amorphous In-Ga-Zn oxide (In:Ga:Zn = 2:1:1), O atom (bonded to 3 In and 1 Zn; 3.81 Å from the defect) at interstitial H (charge -1; as a hydroxyl; nearest metals Ga at 2.2 Å, Zn at 2.3 Å, In at 2.4 Å, In at 3.0 Å and In at 3.0 Å) by LAK on r2SCAN geometries (remark: such values missed their lab check; a learned potential made the glass; it may ionize in a larger cell; metals trap two of the electrons, and in HSE06 such forms are almost never as stable as charge +1) => quadrupole coupling C_Q of ¹⁷O -3.23 MHz
a-In–Ga–Zn–O with cation ratio In:Ga:Zn = 10:1:1, random O atom, undefected by r2SCAN with half a core hole (remark: such values missed their lab check; a learned potential made the glass) => centroid of the O K-edge absorption (over 528 to 548 eV, with 1 eV broadening, calibrated to ZnO's measured peak, highest of 56 sites) 539.04 eV, scatter (1σ) of the centroid of the O K-edge absorption (over 56 sites) 0.29 eV, centroid of the O K-edge absorption (over 528 to 548 eV, with 1 eV broadening, calibrated to ZnO's measured peak, mean over the 5 sites where it's bonded to 2 In and 1 Ga) 538.52 eV, centroid of the O K-edge absorption (over 528 to 548 eV, with 1 eV broadening, calibrated to ZnO's measured peak, mean over the 3 sites where it's bonded to 2 In and 1 Zn) 538.63 eV, centroid of the O K-edge absorption (over 528 to 548 eV, with 1 eV broadening, calibrated to ZnO's measured peak, mean over the 14 sites where it's bonded to 3 In) 538.36 eV, centroid of the O K-edge absorption (over 528 to 548 eV, with 1 eV broadening, calibrated to ZnO's measured peak, mean over the 7 sites where it's bonded to 3 In and 1 Ga) 538.67 eV
HfF₄(100) surface, ligand transfer F* + AlCl(CH3)2 → CH3* + AlFCl(CH3), which hands CH3 to a top Hf atom (originally bonded to 6 F; already with 2 CH3 in place of as many F), 1.52 nm² surface cell by r2SCAN+rVV10 (remark: this method missed its lab check on barriers; a lower path may exist; the barrier may be largely the molecule's release from another site) => activation barrier (from the adsorbed state) 2.08 eV, transition-state energy (relative to the separated reactants) 0.48 eV
(101) surface of α-cristobalite SiO₂ with 4.9 Q³ silanols/nm², band of the Si-O stretch of OH bonded to Hf and Si (mixed with the motion of the slab's own bonds; bend of OH bonded to Si; 2 modes per cell) at the reacting site after the step O-HfCl3* + N2H4 → O-HfCl2(NHNH2)* + HCl (earlier: HfCl4 binds at O-H and loses Cl as HCl), cell area 1.6 nm² by r2SCAN+rVV10 (remark: such values missed their lab check in r2SCAN+rVV10; the product may have lower forms; less sure, as it couples to atoms that were held) => harmonic wavenumber of the band's lowest mode 833 cm-1, harmonic wavenumber of the band's highest mode 843 cm-1, harmonic wavenumber (as seen by a field normal to the surface) 843 cm-1, harmonic wavenumber (as seen by a field parallel to the surface) 834 cm-1
gaseous Cp, name: cyclopentadienyl radical by binary-encounter-Bethe (BEB) theory on G0W0 levels//ωB97X-D3(BJ) (remark: not checked against measurements) => total electron-impact ionization cross section at 70 eV 12.0 Å², total electron-impact ionization cross section at 100 eV 11.6 Å², total electron-impact ionization cross section at 200 eV 9.11 Å², total electron-impact ionization cross section at 500 eV 5.30 Å², total electron-impact ionization cross section at 1000 eV 3.20 Å²
GaF₃(01-12) surface with one added formula unit of GaF₃, ligand transfer F* + Hacac → acac* + HF, which hands acac to the added Ga atom (originally bonded to 6 F), 2.01 nm² surface cell by r2SCAN+rVV10 (remark: the product has a lower form) => length of the new O-Ga bond in the product 1.86 Å
w-AlN, point defect Zn(Al), charge state -1 by PBEsol (partly with r2SCAN force constants) + T-matrix (remark: not checked against measurements; the defect's scattering is probably a little low; a charged defect's resonance can depend on the cell's size) => lowest resonant phonon-scattering frequency (sharp or broad, from the scattering phase shifts) 4.8 THz
beta-Si₃N₄, nearest-neighbor Hf(Si)–Hf(Si) pair, charge state 0 by r²SCAN => Bader charge of Si (one atom 4.2 Å from the defect's centre) 3.08 e
thermal ALD of Ni2Si on Ni-terminated δ-Ni2Si(100) (axes b < a < c) from Ni(CH2CHCH2)Cp, then Si3H8, doses: 10 Pa for 2 s then 100 Pa for 10 s, with 5 s purges by a mean-field microkinetic model on rev-vdW-DF2 (worse than guessing on published processes) (remark: this model missed its lab check; growth from the precursor alone may be false; the precursor already loosens a ligand as it lands; the model has no sink for the precursor's carbon, so any that stays limits growth; saturation is unsure, as dense layers rebuild the surface; no growth of Ni2Si, with solid C favoured; that may be false, as this functional puts deposition too far uphill) => net Si growth per cycle (100 °C) 0.00 atoms/nm²
monoclinic HfO₂(-111) ALD starting surface with 2.3 terminal hydroxyls and 2.3 bridging hydroxyls (OH) per nm², reaction O-H* + VCl4 → O-VCl3* + HCl (first ligand exchange), 1.31 nm² surface cell by RPBE//r2SCAN+rVV10 (remark: not checked against measurements) => reaction energy (from the separated reactants to the separated products, at the best site found) -0.62 eV
gas-phase dissociative ionization e⁻ + Hf(SiCl3)(NMe2)3 → Hf(SiCl3)(NMe2)2 + NMe2⁺ (rearranged) + 2 e⁻ by PBE0-D3(BJ)//ωB97X-D3(BJ) (remark: not checked against measurements) => thermochemical threshold energy at 0 K 10.23 eV
rock-salt CaO with 4 Zn for Ca in 16 formula units, one quasi-random cell, stress-free, space group P1, pseudocubic axes a ≤ b ≤ c by r2SCAN+rVV10 (remark: not checked against measurements; functionals give different space groups) => lattice constant a 4.636 Å, lattice constant b 4.643 Å, lattice constant c 4.692 Å, volume per formula unit 25.25 Å³, largest deviation of a cell angle from 90° 0.1 degrees
CuAu-I ordered GaInAs₂ (P-4m2, no. 115), interstitial vanadium, atomically ordered alloy, minimum-energy site along the migration pathway by HSE06 (remark: not checked against measurements) => relaxation volume (charge +2, Fermi level at the valence band top) 12.1 Å³, relaxation volume (charge +2, Fermi level at the conduction band bottom) 45.4 Å³
transition state of the gas-phase reaction Hf(N(CH3)2)3Cp + cyclo[NHSiH2NHSiH2] → Hf(NHSiH2NHSiH2(cyclo[CHCHCHCHCH]))(N(CH3)2)3, singlet path; second reactant: a molecular model of a silazane ring of two Si; surface modeled: silicon nitride by ωB97X-D3(BJ) (remark: another of the model's groups binds in the highest saddle, which may lie too low) => Si-C distance (forming bond) 2.29 Å, Si-C Mayer bond order (forming bond) 0.46
gaseous Te(NMe2), name: (dimethylamido)tellurium by binary-encounter-Bethe (BEB) theory on G0W0 levels//ωB97X-D3(BJ) (remark: not checked against measurements) => electron energy at the peak of the ionization cross section 62 eV
a-In–Ga–Zn–O with cation ratio In:Ga:Zn = 2:1:3, Zn atom (bonded to 4 O; 2.87 Å from the defect) at an O vacancy holding two H (charge +2; as one H on metal and a hydroxyl; the missing O was bonded to 3 In and 1 Zn; nearest metals In at 2.0 Å, Zn at 2.3 Å, In at 2.4 Å, In at 2.8 Å and Zn at 2.8 Å) by r²SCAN (remark: not checked against measurements; a learned potential made the glass; without the cell's charged background, about 0.2 eV higher per unit of positive charge; with the core hole its sign may differ) => initial-state Zn 1s binding-energy shift (relative to its element's mean in the defect-free film) 0.51 eV, initial-state Zn 1s binding-energy shift (relative to the same atom without the defect) 0.07 eV